Compound; System; Method; Result
4H-SiC; vanadium substitutional on Si neighboring a Cl substitutional on C, 4H, charge +2, spin 1, on quasi-cubic C and Si sites, C3v symmetry; DD-PBE0 on HSE06 geometries; "integrated spin density summed over all C sites 0.10 electrons; integrated spin density summed over all Cl sites 0.04 electrons; integrated spin density summed over all Si sites 0.13 electrons; integrated spin density summed over all V sites 1.73 electrons"
diamond (C); Li_{C}, q = -2, S = 1/2, approximately C_3v symmetry; DD-PBE0 on HSE06 geometries; "integrated spin density summed over all C sites 0.92 electrons; integrated spin density summed over all Li sites 0.08 electrons"